Computed values

- Ba₂MgBi₂ (Ibam): r2SCAN+rVV10 Mg–Bi nearest-neighbor distance 2.94 Å, Ba–Bi nearest-neighbor distance 3.57 Å
- Rb₂YBiS₄ (P2/m): r2SCAN+rVV10 Y–S nearest-neighbor distance 2.77 Å, Bi–S nearest-neighbor distance 2.84 Å, Rb–S nearest-neighbor distance 3.27 Å
- La2Y3Pt4 (P21/c): r2SCAN Y–Pt nearest-neighbor distance 2.86 Å, closest Pt–Pt contact distance 2.87 Å, La–Pt nearest-neighbor distance 3.02 Å
- TaPd₅Zn₄ (P4/mmm): r2SCAN Pd–Zn nearest-neighbor distance 2.64 Å, Ta–Pd nearest-neighbor distance 2.82 Å
- C13H11N3OS (P-1): r2SCAN+rVV10 H–N nearest-neighbor distance 1.03 Å, C–H nearest-neighbor distance 1.08 Å, C–N nearest-neighbor distance 1.31 Å, C–O nearest-neighbor distance 1.35 Å, closest C–C contact distance 1.36 Å, C–S nearest-neighbor distance 1.67 Å
- La₁₂CuIn₃ (P4/mmm): r2SCAN La–Cu nearest-neighbor distance 3.43 Å, closest La–La contact distance 3.43 Å, La–In nearest-neighbor distance 3.58 Å
- Cs2Lu2Sb2S (I4/mmm): r2SCAN+rVV10 Lu–S nearest-neighbor distance 2.55 Å, Lu–Sb nearest-neighbor distance 3.21 Å, Cs–S nearest-neighbor distance 3.52 Å
- Sr₃AsP₂ (P6̄2m): r2SCAN+rVV10 closest P–P contact distance 2.33 Å, closest As–As contact distance 2.47 Å, Sr–P nearest-neighbor distance 3.03 Å, Sr–As nearest-neighbor distance 3.12 Å
- MgAgGa (I4mm): r2SCAN Mg–Ga nearest-neighbor distance 2.82 Å, Mg–Ag nearest-neighbor distance 2.85 Å
- La₃PdAg (C2/m): r2SCAN closest Ag–Ag contact distance 2.81 Å, closest Pd–Pd contact distance 2.81 Å, La–Pd nearest-neighbor distance 2.85 Å
- Rb₆HBr₃Cl₂ (C2/m): r2SCAN+rVV10 Rb–H nearest-neighbor distance 3.15 Å, Rb–Cl nearest-neighbor distance 3.27 Å, Rb–Br nearest-neighbor distance 3.36 Å
- RhPtZn4Ge2 (P-6m2): r2SCAN Pt–Ge nearest-neighbor distance 2.43 Å, Rh–Ge nearest-neighbor distance 2.43 Å, Rh–Zn nearest-neighbor distance 2.58 Å, Pt–Zn nearest-neighbor distance 2.67 Å
- Tl₃HoAs₂O₆ (P3̄m1): r2SCAN As–O nearest-neighbor distance 1.77 Å, Ho–O nearest-neighbor distance 2.24 Å, Tl–O nearest-neighbor distance 2.96 Å
- TlHIF7 (P-1): r2SCAN H–F nearest-neighbor distance 1.04 Å, I–F nearest-neighbor distance 1.86 Å, Tl–F nearest-neighbor distance 2.72 Å
- Cs5NbS4F2 (Amm2): r2SCAN+rVV10 Nb–S nearest-neighbor distance 2.28 Å, Cs–F nearest-neighbor distance 2.82 Å
- Sr₂RhPd₃Bi₄ (P4̄m2): r2SCAN+rVV10 Pd–Bi nearest-neighbor distance 2.68 Å, Rh–Bi nearest-neighbor distance 2.73 Å, Sr–Rh nearest-neighbor distance 3.53 Å
- C₈H₁₆N₂O₁₂Se₂V₂ (P1̄): r2SCAN+rVV10 N–H nearest-neighbor distance 1.04 Å, H–C nearest-neighbor distance 1.09 Å, C–O nearest-neighbor distance 1.24 Å, V–O nearest-neighbor distance 1.60 Å, O–Se nearest-neighbor distance 1.69 Å
- Sc6NiGe2 (P-62m): r2SCAN Sc–Ni nearest-neighbor distance 2.65 Å, Sc–Ge nearest-neighbor distance 2.84 Å
- NbVPd14 (P4/mmm): r2SCAN V–Pd nearest-neighbor distance 2.71 Å, Nb–Pd nearest-neighbor distance 2.72 Å, closest Pd–Pd contact distance 2.72 Å
- ErPtSi (Pnma): r2SCAN Pt–Si nearest-neighbor distance 2.48 Å, Er–Si nearest-neighbor distance 2.94 Å
- RaMn₂As₂ (I4/mmm): r2SCAN+rVV10 Mn–As nearest-neighbor distance 2.55 Å, Ra–As nearest-neighbor distance 3.55 Å
- Hf₂Zr₆Fe (P6̄2m): r2SCAN Zr–Fe nearest-neighbor distance 2.62 Å, Hf–Zr nearest-neighbor distance 3.06 Å
- Cs₄EuSn₃Se₉ (R3): r2SCAN+rVV10 Sn–Se nearest-neighbor distance 2.50 Å, Eu–Se nearest-neighbor distance 3.04 Å, Cs–Se nearest-neighbor distance 3.67 Å
- BaPt2Ga4 (Immm): r2SCAN closest Ga–Ga contact distance 2.60 Å, Pt–Ga nearest-neighbor distance 2.60 Å, Ba–Ga nearest-neighbor distance 3.31 Å